Computed values

GeC2O6 (No. 21)
functional: HSE06@PBE
calculated E_gap: 6.4 eV

Si3Ge2C3 (Fmm2)
functional: SCAN
calculated E_gap: 0.7 eV